Computed values

At the HSE12 level, a neutral Se-on-Te antisite (site 7 of 7) in Zr3TiSeTe7 (space group P3m1) (36-atom cell) shows a DOS near EF (about ±0.4 eV) of 0.219 states/eV per atom.